Calculated properties

crystal & system & functional & remark & quadrupole coupling C_Q of ¹⁷O [MHz] & field-gradient asymmetry η \\
\hline
InGaZnO4 in a low-density amorphous state at 4.75 g/cm³ & O atom (bonded to 2 Ga and 1 Zn at 1.85 to 2.11 Å), undefected host, quenched structure no. 2 & r2SCAN & such values missed their lab check; a learned potential made the glass & 5.20 & 0.65 \\